When SrBaF4 (#123) is calculated with PET-MAD-S 1.6 (machine-learned potential), the elastic tensor component C44 is 32.23 GPa, the Poisson's ratio νH in the Hill approximation is 0.289, the polycrystalline longitudinal sound velocity is 4.841 km s⁻¹, the transverse elastic wave velocity in the polycrystal is 2.637 km s⁻¹ and the Debye characteristic temperature from elastic data is 334.4 K.